Calculated properties

crystal & case & theory & remark & result \\
\hline
substitutional S replacing the dangling-bond N of the Ga3 back-bonded site near a Si$_3$N$_4$–polar GaN interface & 1.0 Å into the GaN from interface 2, the N face, (000-1), of GaN against Si3N4 & HSE06 & one site in one model; not checked against measurements & passivation reaction energy (negative if exothermic) exchanging atoms with orthorhombic S8 and N2 molecules (Fermi level at mid-gap of GaN) -1.32 eV \\
rhombohedral lanthanum aluminate & N-N pair ($\mathrm{N_{O}}$–$\mathrm{N_{O}}$), charge +3, C1 symmetry & r2SCAN & - & d(N–N) at the defect 1.183 angstrom; net spin magnetic moment 1 μ_B \\